gaseous H3PO3, name: phosphonic acid
functional: ωB97X-D3(BJ)
vibrational zero-point energy: 1.192 eV
lowest harmonic vibrational wavenumber: 126 cm-1
highest harmonic vibrational frequency: 3862 cm-1

gaseous InCl2(OH)⁻, doublet, anion of: dichloro(hydroxo)indium
functional: ωB97X-D3(BJ)
vibrational zero-point energy: 0.389 eV
lowest harmonic vibrational wavenumber: 78 cm-1
highest harmonic vibrational frequency: 3869 cm-1

gaseous WO2Me2⁺, doublet, cation of: dimethyldioxotungsten
functional: ωB97X-D3(BJ)
vibrational zero-point energy: 2.039 eV

gaseous AlCl3(py), name: trichloro(pyridine)aluminium
functional: ωB97X-D3(BJ)
vibrational zero-point energy: 2.654 eV

gaseous Pt(CO)2(OH2)⁻, doublet, in loosely held pieces, anion of: aquadicarbonylplatinum
functional: ωB97X-D3(BJ)
vibrational zero-point energy: 1.040 eV
lowest harmonic vibrational wavenumber: 22 cm-1
highest harmonic vibrational frequency: 3874 cm-1

gaseous TaO2F⁻, doublet, anion of: fluorodioxotantalum
functional: ωB97X-D3(BJ)
vibrational zero-point energy: 0.188 eV

gaseous SiCl2(OMe), name: dichloro(methoxo)silicon
functional: ωB97X-D3(BJ)
vibrational zero-point energy: 1.263 eV
lowest harmonic vibrational wavenumber: 64 cm-1
highest harmonic vibrational frequency: 3162 cm-1

gaseous Si(nBu)F3⁺, doublet, cation of: butyltrifluorosilane
functional: ωB97X-D3(BJ)
vibrational zero-point energy: 3.520 eV

gaseous WO2(OH), name: hydroxodioxotungsten
functional: ωB97X-D3(BJ)
vibrational zero-point energy: 0.517 eV
lowest harmonic vibrational wavenumber: 114 cm-1
highest harmonic vibrational frequency: 3932 cm-1

gaseous AsHBr2⁺, doublet, cation of: dibromoarsine
functional: ωB97X-D3(BJ)
vibrational zero-point energy: 0.271 eV

gaseous BF3(OMe2)⁻, doublet, in loosely held pieces, anion of: (dimethyl ether)trifluoroboron
functional: ωB97X-D3(BJ)
vibrational zero-point energy: 2.318 eV

gaseous NO3, name: the neutral radical of the nitrato ligand
functional: ωB97X-D3(BJ)
vibrational zero-point energy: 0.325 eV